{"compound": "BaSrPBr", "space_group": "R3m", "method": "DFT-HSE06", "volume [Å³ per atom]": 34.8}
{"compound": "Sc₄TiO₄Se₄", "space_group": "C2/m, no. 12", "system": "(110) surface, 10.1 Å film", "method": "BEEF-vdW", "ionization energy [eV]": 5.79}
{"compound": "Pt₃TeS₂Se₃", "space_group": "P3m1, no. 156", "system": "neutral platinum on the selenium site (site 2 of 3), 36-atom cell, from the pure elements", "method": "optB88-vdW", "remark": "doubtful: it includes the strain energy of another functional's geometry", "formation energy [eV]": 0.95}
{"compound": "CaGa₃Al", "space_group": "I4mm, no. 107", "system": "cadmium substitutional on aluminum, 1 in 9", "method": "r²SCAN+D3(BJ)", "density of states within about 0.4 eV of the Fermi level [states/eV per atom]": 0.226}
{"compound": "V₂WFe", "space_group": "Fm3̄m, no. 225", "method": "DFT-HSE06", "remark": "doubtful: it includes the strain energy of another functional's geometry", "formation energy [eV per atom]": 0.22}
{"compound": "BaSr₂IrO₆", "space_group": "C2/m, no. 12", "method": "DFT-PBEsol", "volume [Å³ per atom]": 15.6}
{"compound": "LaAuS₂", "space_group": "Pmma, no. 51", "method": "DFT-HSE06", "lattice constant a [Å]": 5.961, "lattice constant b [Å]": 5.855, "lattice constant c [Å]": 5.834, "density [g/cm³]": 6.524, "mean distance to the nearest neighbour [Å]": 2.624, "shortest distance between two atoms [Å]": 2.331}
{"compound": "ordered NbAs₀.₃₇₅P₀.₆₂₅", "space_group": "Cmm2, no. 35", "system": "neutral vacant arsenic site (site 1 of 2), 32-atom cell", "method": "DFT-PBEsol", "density of states within about 0.4 eV of the Fermi level [states/eV per atom]": 0.381}
{"compound": "Ba₂PrSbO₆", "space_group": "R3̄, no. 148", "method": "DFT-r2SCAN", "largest spin moment on one atom [μB]": 1.825}
{"compound": "Hf₂TiPd₄As₄", "space_group": "P1, no. 1", "system": "neutral palladium on the hafnium site (15-fold site), 33-atom cell, from the pure elements", "method": "DFT-r2SCAN", "formation energy [eV]": 2.45}
{"compound": "PtNi₂CuAl₄", "space_group": "P4mm, no. 99", "system": "cadmium substitutional on aluminum (next to 6 Al and 8 Ni), 1 in 16", "method": "mBEEF", "density of states within about 0.4 eV of the Fermi level [states/eV per atom]": 0.342}
{"compound": "Ca2Mg3Zn", "space_group": "R-3m", "system": "Sn substituting for Zn, 1 in 4", "method": "DFT-HSE06", "density of states within about 0.4 eV of the Fermi level [states/eV per atom]": 0.502}
{"compound": "Ti₆PtAu", "space_group": "Pm3̄, no. 200", "system": "copper substitutional on gold, 1 in 4", "method": "DFT-r2SCAN", "density of states within about 0.4 eV of the Fermi level [states/eV per atom]": 1.118}
{"compound": "Pt₄NiCu₅", "system": "(100)-oriented film, about 13 Å thick (on the ordered crystal's own axes), with Ag for the outermost Cu", "method": "MS-B86bl", "work function [eV]": 4.57}
{"compound": "LaPdGeN", "space_group": "P4/nmm", "method": "r²SCAN+SOC", "formation energy [eV per atom]": -1.03}
{"compound": "CoAs2O6", "space_group": "P-31m", "system": "(11-20) surface, 9.6 Å film", "method": "LDA+U", "remark": "not the ground state; doubtful: it includes the strain energy of another functional's geometry", "surface energy [J/m²]": 1.61}